Computed values

With r²SCAN+U, we obtain for NiTiMoO6 (space group P4_2nm) a mean Bader basin volume (Ni) of 8.6 Å³, a mean Bader basin volume (Ti) of 6.8 Å³, a mean Bader basin volume (Mo) of 8.3 Å³ and a mean Bader basin volume (O) of 12.0 Å³. Calculations on BiSbO4 (space group Cmcm) with r²SCAN yield a mean Bader basin volume (Bi) of 19.0 Å³, a mean Bader basin volume (Sb) of 8.6 Å³ and a mean Bader basin volume (O) of 13.6 Å³. With r²SCAN+rVV10, we obtain for Y6PTe3S2 (space group C2/m) a mean Bader basin volume (Y) of 16.2 Å³, a mean Bader basin volume (P) of 31.0 Å³, a mean Bader basin volume (Te) of 38.9 Å³ and a mean Bader basin volume (S) of 28.0 Å³. Calculations on V6CoIr5 (space group C2/m) with r²SCAN yield a mean Bader basin volume (V) of 9.2 Å³, a mean Bader basin volume (Co) of 12.8 Å³ and a mean Bader basin volume (Ir) of 18.6 Å³. Calculations on Co5SiB2 (space group I4/mcm) with r²SCAN yield a mean Bader basin volume (Co) of 9.8 Å³, a mean Bader basin volume (Si) of 10.8 Å³ and a mean Bader basin volume (B) of 7.0 Å³. With r²SCAN+U, we obtain for CaV2O4 (space group P1) a mean Bader basin volume (Ca) of 12.6 Å³, a mean Bader basin volume (V) of 8.5 Å³ and a mean Bader basin volume (O) of 13.8 Å³. With r²SCAN+U, we obtain for K2ScCrO4 (space group P2/m) a mean Bader basin volume (K) of 16.1 Å³, a mean Bader basin volume (Sc) of 8.4 Å³, a mean Bader basin volume (Cr) of 8.4 Å³ and a mean Bader basin volume (O) of 13.4 Å³. Calculations on CaAgHgBr5 (space group C2/c) with r²SCAN+rVV10 yield a mean Bader basin volume (Ag) of 24.1 Å³, a mean Bader basin volume (Ca) of 13.5 Å³, a mean Bader basin volume (Hg) of 26.6 Å³ and a mean Bader basin volume (Br) of 39.4 Å³. With r²SCAN, we obtain for Ag2GaSe2S (space group Cc) a mean Bader basin volume (Ag) of 22.3 Å³, a mean Bader basin volume (Ga) of 14.3 Å³, a mean Bader basin volume (Se) of 30.2 Å³ and a mean Bader basin volume (S) of 25.7 Å³. Calculations on HfNb2Co9 (space group R-3m) with r²SCAN yield a mean Bader basin volume (Hf) of 13.6 Å³, a mean Bader basin volume (Nb) of 14.3 Å³ and a mean Bader basin volume (Co) of 12.3 Å³. With r²SCAN, we obtain for Hf2PdZn6 (space group P-3m1) a mean Bader basin volume (Hf) of 16.0 Å³, a mean Bader basin volume (Pd) of 18.9 Å³ and a mean Bader basin volume (Zn) of 15.1 Å³. Calculations on LaCoAs2 (space group Cmmm) with r²SCAN yield a mean Bader basin volume (La) of 21.5 Å³, a mean Bader basin volume (Co) of 12.8 Å³ and a mean Bader basin volume (As) of 24.1 Å³. With r²SCAN+U, we obtain for Ra3CoO5 (space group I4/mcm) a mean Bader basin volume (Ra) of 26.6 Å³, a mean Bader basin volume (Co) of 8.8 Å³ and a mean Bader basin volume (O) of 15.7 Å³. With r²SCAN, we obtain for Sc5Co2Cu (space group I4/mcm) a mean Bader basin volume (Sc) of 13.1 Å³, a mean Bader basin volume (Co) of 25.6 Å³ and a mean Bader basin volume (Cu) of 28.8 Å³. With r²SCAN, we obtain for SrLaNi2Ge4 (space group Amm2) a mean Bader basin volume (Sr) of 17.8 Å³, a mean Bader basin volume (La) of 21.8 Å³, a mean Bader basin volume (Ni) of 15.1 Å³ and a mean Bader basin volume (Ge) of 21.6 Å³. Calculations on NaTe6 (space group C2/c) with r²SCAN+rVV10 yield a mean Bader basin volume (Na) of 11.4 Å³ and a mean Bader basin volume (Te) of 36.9 Å³. Calculations on Au2Zn (space group Cmcm) with r²SCAN yield a mean Bader basin volume (Au) of 18.8 Å³ and a mean Bader basin volume (Zn) of 11.5 Å³. With r²SCAN, we obtain for HfTaSn (space group I4/mmm) a mean Bader basin volume (Hf) of 16.6 Å³, a mean Bader basin volume (Ta) of 18.6 Å³ and a mean Bader basin volume (Sn) of 27.1 Å³. With r²SCAN, we obtain for MgIn12Ga6 (space group R-3) a mean Bader basin volume (Mg) of 9.8 Å³, a mean Bader basin volume (In) of 27.6 Å³ and a mean Bader basin volume (Ga) of 21.9 Å³. With r²SCAN, we obtain for TiMn2Rh3 (space group Cmmm) a mean Bader basin volume (Ti) of 9.0 Å³, a mean Bader basin volume (Mn) of 10.8 Å³ and a mean Bader basin volume (Rh) of 18.3 Å³. Calculations on MnRhPdSn (space group I-4m2) with r²SCAN yield a mean Bader basin volume (Mn) of 11.2 Å³, a mean Bader basin volume (Rh) of 18.3 Å³, a mean Bader basin volume (Pd) of 17.4 Å³ and a mean Bader basin volume (Sn) of 16.3 Å³. Calculations on SrLaCuGaO5 (space group Cm) with r²SCAN+U yield a mean Bader basin volume (Sr) of 16.0 Å³, a mean Bader basin volume (La) of 18.5 Å³, a mean Bader basin volume (Cu) of 8.9 Å³, a mean Bader basin volume (Ga) of 9.4 Å³ and a mean Bader basin volume (O) of 13.9 Å³. Calculations on Ni2Pt6Ge (space group C2/m) with r²SCAN yield a mean Bader basin volume (Ni) of 10.0 Å³, a mean Bader basin volume (Pt) of 16.3 Å³ and a mean Bader basin volume (Ge) of 11.3 Å³. Calculations on Sr2Pt (space group C2/m) with r²SCAN+rVV10 yield a mean Bader basin volume (Sr) of 31.1 Å³ and a mean Bader basin volume (Pt) of 42.8 Å³. Calculations on C2H8AgAsF6N2 (space group Pnma) with r²SCAN+rVV10 yield a mean Bader basin volume (Ag) of 22.4 Å³, a mean Bader basin volume (C) of 7.5 Å³, a mean Bader basin volume (As) of 5.0 Å³, a mean Bader basin volume (N) of 12.6 Å³, a mean Bader basin volume (H) of 5.1 Å³ and a mean Bader basin volume (F) of 15.3 Å³. Calculations on CrFe2As6 (space group P2/m) with r²SCAN yield a mean Bader basin volume (Cr) of 10.8 Å³, a mean Bader basin volume (Fe) of 10.9 Å³ and a mean Bader basin volume (As) of 18.6 Å³. Calculations on BaIr2GaSi (space group P4/nmm) with r²SCAN yield a mean Bader basin volume (Ba) of 22.0 Å³, a mean Bader basin volume (Ir) of 23.6 Å³, a mean Bader basin volume (Ga) of 14.0 Å³ and a mean Bader basin volume (Si) of 12.5 Å³. With r²SCAN, we obtain for Sr5O(PO4)3 (space group P6_3/m) a mean Bader basin volume (Sr) of 16.7 Å³, a mean Bader basin volume (P) of 2.8 Å³ and a mean Bader basin volume (O) of 16.2 Å³. With r²SCAN, we obtain for Cs3Ir2H9 (space group P6_3/mmc) a mean Bader basin volume (Cs) of 39.3 Å³, a mean Bader basin volume (Ir) of 21.4 Å³ and a mean Bader basin volume (H) of 9.7 Å³. With r²SCAN+U, we obtain for NaUVO5 (space group C2/c) a mean Bader basin volume (Na) of 9.5 Å³, a mean Bader basin volume (U) of 15.6 Å³, a mean Bader basin volume (V) of 8.5 Å³ and a mean Bader basin volume (O) of 17.0 Å³. With r²SCAN, we obtain for PdCuGa (space group C2/m) a mean Bader basin volume (Pd) of 16.5 Å³, a mean Bader basin volume (Cu) of 12.0 Å³ and a mean Bader basin volume (Ga) of 12.3 Å³. With r²SCAN+rVV10, we obtain for AuNb2Te4 (space group C2/m) a mean Bader basin volume (Au) of 22.5 Å³, a mean Bader basin volume (Nb) of 16.0 Å³ and a mean Bader basin volume (Te) of 29.7 Å³.